Calculated properties

- Zn3Li2SiAs4 in No. 121: r2SCAN ΔHf -0.4 eV/atom
- wolframite indium tantalate: HSE06 calculated lowest direct bandgap 5.53 eV, density 8.25 g/cm^3, signed distance to the hull of all other phases (positive above) -54 meV per atom
- PbNaP in No. 160: r2SCAN ΔHf -0.3 eV/atom
- OsMnGdH6 in No. 216: r2SCAN maximum atomic magnetic moment μ_max 6.99 Bohr magnetons, saturation magnetic polarisation Js 0.42 T, Fermi-level spin polarization magnitude 98 %, ferromagnetic stabilization energy relative to the lowest competing magnetic order -51 meV per magnetic atom